DFT results

When Pt substituting for Ir in IrNi2 in I4/mmm (20% Pt) is calculated with PBEsol (remark: doubtful), the net magnetic moment of the simulation cell (spin only) is 2.031 μ_B and the maximum local spin moment is 0.187 μ_B.

We ran r2SCAN on Ru substituting for Co in Fe3Co4Al in P4/mmm (1 in 16) (remark: doubtful) and found that its net magnetic moment of the simulation cell (spin only) is 58.58 μ_B.

We ran TASK on the neutral Li_i defect in NiTeO4 in Imma (24-atom cell) (remark: not the ground state; doubtful: the moment doesn't fit the electron count, so bands are partly filled on this k-mesh) and found that its net magnetic moment of the simulation cell (spin only) is 8.75 μ_B and its maximum local spin moment is 1.670 μ_B.

When W substituting for Mo in Mo4AlS8 in F-43m (1 in 8) is calculated with HSE06, the net magnetic moment of the simulation cell (spin only) is 2 μ_B and the maximum local spin moment is 0.241 μ_B.

When the N_O defect (next to 1 Hf and 2 Sn) in HfSn2GeO8 in P-4m2 (1 in 16) is calculated with PBEsol, the net magnetic moment of the simulation cell (spin only) is 0.998 μ_B and the maximum local spin moment is 0.552 μ_B.

We ran r2SCAN on the Au_Mg defect in MgCoF5 in C2/c (1 in 8) (remark: not the ground state) and found that its net magnetic moment of the simulation cell (spin only) is 31 μ_B and its maximum local spin moment is 3.196 μ_B.

We ran PBEsol+D3(BJ) on the neutral Al_P defect (site 2 of 6) in GaAl2P3 in P3m1 (48-atom cell) (remark: doubtful) and found that its net magnetic moment of the simulation cell (spin only) is 0.219 μ_B and its maximum local spin moment is 0.021 μ_B.

When the As_C defect in BaCF in C2/m (1 in 8) is calculated with MS1, the net magnetic moment of the simulation cell (spin only) is 1 μ_B and the maximum local spin moment is 0.227 μ_B.